1. reaction Ru(CH3C(O)CHC(CH2)O)(acac)2* → Ru(acac)2* + CH3C(O)CHC(CH2)O* on Ru(0001), acac: acetylacetonate: r2SCAN+rVV10//rev-vdW-DF2 (remark: the same calculation in rev-vdW-DF2 missed its lab check; close to its periodic image, so may depend on the cell's size; the barrier may be too low, as DFT didn't follow the whole path) forward activation barrier from the adsorbed reactant 0.82 eV
2. Cl-transfer step from adsorbed MoO2Cl2 to the Mo(111) surface, MoO2Cl2* → MoO2Cl* + Cl*: r2SCAN+rVV10//rev-vdW-DF2 (remark: the same calculation in rev-vdW-DF2 missed its lab check; the barrier may be too low, as DFT didn't follow the whole path; it probably has a faster way to split) forward activation barrier from the adsorbed reactant 0.13 eV, transition-state level on the energy profile, with the gas-phase reactant as zero -6.70 eV